DFT results

formula  space group  method  result
Ta2BiO6F  Imma, no. 74  r2SCAN shifted to the HSE06 gap  long-wavelength refractive index 2.15; electronic part of the relative permittivity (ε_el) 4.62; refractive index n (λ = 589 nm) 2.22; birefringence in the long-wavelength limit 0.049; refractive-index anisotropy at 589 nm 0.053; Abbe number V_d 23
DyCs2Cl5  Pnma, no. 62  r2SCAN+rVV10  average Bader charge of Cs 0.88 e; average Bader charge of Dy 2.11 e; average Bader charge of Cl -0.77 e
GaP2O6F  C2/c  r2SCAN+SOC  valence-band spin-splitting energy 0.00 meV; valence-band spin-splitting strength α_v 0.00 eV Å; SOC-induced conduction-band spin splitting 0.00 meV; conduction-band spin-splitting coefficient α 0.00 eV Å
IrCo2Mo  Cmcm, no. 63  r2SCAN+SOC  MAE per unit volume 3.71 MJ/m³; MAE 0.58 meV per magnetic atom